| crystal | space group | system | functional | calculated band gap [eV] | experimental value |
|---|---|---|---|---|---|
| B2 Ga1 P3 | P3m1, trigonal | under 16 GPa pressure | HSE06 | 0.22 | - |
| Ga1 Pd2 Sr1 Zn1 | I-4m2, tetragonal | - | HSE06 | 0.00 | - |
| Ca2AuSb | I4/mmm | - | HSE06 | 0.34 | - |
| Al1 B3 N4 | P-4m2, tetragonal | [110] axis strained uniaxially by +3% | DD-RSH-CAM | 5.38 | - |
| MgZn2Cd3Se3Te3 | Cm | - | HSE06 | 1.17 | - |
| germanium dihydride (GeH<sub>2</sub>) | P4<sub>3</sub>2<sub>1</sub>2, tetragonal | - | HISS | 1.90 | - |
| hexagonal close-packed rhenium | - | - | r2SCAN | 0.00 | band gap 0 eV (a metal, no gap) |
| Ge3 La1 Os1 | I4mm, tetragonal | - | HSE06 | 0.00 | - |
| Ag3 La2 Pt1 | Pmm2, orthorhombic | - | HSE06 | 0.00 | - |
| Br3 Cl1 Cu2 K1 Tl1 | P1, triclinic | - | HSE06 | 3.92 | - |
| Au6 Se6 Te1 | R-3m, rhombohedral | - | r2SCAN+SOC | 0.00 | - |
| Al9 Ta2 Ti1 | Fmmm, orthorhombic | - | HSE06 | 0.00 | - |